| crystal | space group | case | theory | remark | result |
|---|---|---|---|---|---|
| cubic Cu4 Pd1 Sb1 | F-43m, #216 | neutral Pd-on-Sb antisite, 24-atom supercell | HISS | - | electronic DOS in a window of about ±0.4 eV centered on the Fermi energy 0.286 states/eV per atom |
| tetragonal Cu1 In7 La2 | P4mm, #99 | neutral vacant In site (site 2 of 5), 30-atom supercell | SOGGA | - | electronic DOS in a window of about ±0.4 eV centered on the Fermi energy 0.411 states/eV per atom |
| cubic Rh1 Sn1 Zr6 | Pm-3, #200 | Au-on-Rh substitution, substituted fraction x = 1/4 | r2SCAN | - | electronic DOS in a window of about ±0.4 eV centered on the Fermi energy 1.014 states/eV per atom |
| hexagonal Co1 Ni7 | P-6m2, #187 | - | HSE06 | doubtful: the run may have ended in a false, metastable or unconverged electronic or spin state | electronic DOS in a window of about ±0.4 eV centered on the Fermi energy 0.524 states/eV per atom; spin polarisation of the electronic states near the Fermi level -63.83 %; largest atomic spin magnetic moment 2.310 μ_B |